DFT results

Within r2SCAN and r2SCAN+rVV10, Ba3InSe4Br in I4/mcm is found to have an electronic contribution to the dielectric constant of 5.31, an ionic dielectric constant of 11.6, a refraction index of 2.30, a Δn of 0.083, an electronic zero-frequency reflectivity R(0) of 0.156 and an electronic dipole polarizability of 39.6 Å³ per formula unit.
Within r2SCAN, hexagonal perovskite Ba₃MgSb₂O₉ is found to have an electronic contribution to the dielectric constant of 3.69, an ionic dielectric constant of 13.5, a refraction index of 1.92, a Δn of 0.030, an electronic zero-frequency reflectivity R(0) of 0.099 and an electronic dipole polarizability of 24.3 Å³ per formula unit.
CaLaAlO4 in I4mm was studied in HSE06, where its electronic contribution to the dielectric constant equals 3.79, its refraction index equals 1.95, its Δn equals 0.019, its electronic zero-frequency reflectivity R(0) equals 0.103 and its electronic dipole polarizability equals 9.73 Å³ per formula unit.
Within r2SCAN+U and HSE06, Bi₄FeAl₇O₁₈ in P2 is found to have an electronic contribution to the dielectric constant of 3.94, an ionic dielectric constant of 9.22, a refraction index of 1.99, a Δn of 0.070, an electronic zero-frequency reflectivity R(0) of 0.109 and an electronic dipole polarizability of 43.2 Å³ per formula unit.